Computed values

crystal & method & Ir-F distance in the transition state (breaking bond) [Å] & magnitude of the transition state's imaginary frequency (rigid slab) [cm-1] & net Bader charge on the adsorbate in the transition state [e] & zero-point correction to the forward barrier [eV] \\
\hline
IrF_ads → Ir_ads + F_ads on the (211) surface of iridium & rev-vdW-DF2 & 2.77 & 57 & -0.54 & -0.01 \\